DFT results

| crystal | symmetry | case | functional | result |
|---|---|---|---|---|
| LaZr2Ni | P4/mmm | - | HISS+SOC | DOS near EF (about ±0.2 eV) 0.799 states/eV per atom; Fermi velocity averaged over the Fermi surface 3.451 10⁵ m/s |
| Ni5BiTe2 | I4/mmm | - | HISS | DOS near EF (about ±0.2 eV) 0.350 states/eV per atom |
| Mo2Zn | P-3m1 | on the lattice of Mo2Al | DFT-r2SCAN | DOS near EF (about ±0.2 eV) 0.331 states/eV per atom; Fermi velocity averaged over the Fermi surface 6.220 10⁵ m/s; Drude ħω_p (rms average over x, y and z) 5.114 eV; basal-plane Drude plasma energy ħω_p 5.421 eV; orientation-averaged ρλ product 13.37 10⁻¹⁶ Ω m²; ρλ figure of merit for basal-plane transport 11.95 10⁻¹⁶ Ω m² |
| Ta3Pd2 | I4/mmm | +2% biaxial strain in the (001) plane | DFT-HSE06 | DOS near EF (about ±0.2 eV) 0.574 states/eV per atom; mean in-plane stress σ∥ (positive = tensile) 5.548 GPa |
| Mg2Ni4AsP3 | Amm2 | under +1.8% shear between [100] and [001] | v2-sregTM | DOS near EF (about ±0.2 eV) 0.436 states/eV per atom |
| AlW2C2 | Immm | - | DFT-HSE06 | DOS near EF (about ±0.2 eV) 0.238 states/eV per atom |
| Ti4CuAg | P4/mmm | - | AM05 | DOS near EF (about ±0.2 eV) 0.653 states/eV per atom |
| CdPtNiZn | I-4m2 | - | LDA (VWN) | DOS near EF (about ±0.2 eV) 0.334 states/eV per atom; Fermi velocity averaged over the Fermi surface 7.771 10⁵ m/s |